First-principles data

Formula & Space group & Theory & Result \\
\hline
HfSSe & #186 & DFT-LDA & computed band gap 0.4 eV \\
Cs2Pb2BrCl5 & Cm & DFT (PBEsol) & formation energy per atom -1.5 eV/atom \\